Computed values

* NiPd₃GeSi₃ [Pm, #6]: PBEsol mean Pd-site bond distance (CN = 10) 2.644 Å
* Pd₂GeSi [P2₁/m, #11]: PBEsol mean Pd-site bond distance (CN = 10) 2.691 Å
* Pt3PdSi4 [Pm]: PBEsol mean Pd-site bond distance (CN = 10) 2.660 Å
* Pd₄SiGe₃ [Pm, #6]: PBE mean Pd-site bond distance (CN = 10) 2.750 Å
* Pd₄GeSi₃ [Pm, #6]: PBE mean Pd-site bond distance (CN = 10) 2.706 Å
* Pd₈Ge₃Si₅ [Cm, #8]: PBEsol mean Pd-site bond distance (CN = 10) 2.677 Å
* NiPdSi₂ [Pm, #6]: PBEsol mean Pd-site bond distance (CN = 10) 2.604 Å
* Pd3Co5Si8 [Cm]: PBE mean Pd-site bond distance (CN = 10) 2.618 Å
* PdNi3GeSi3 [Pm]: r2SCAN mean Pd-site bond distance (CN = 10) 2.608 Å
* Pd₃IrSi₄ [Pm, #6]: PBE mean Pd-site bond distance (CN = 10) 2.686 Å
* PdWSi [Cm, #8]: r2SCAN mean Pd-site bond distance (CN = 10) 2.746 Å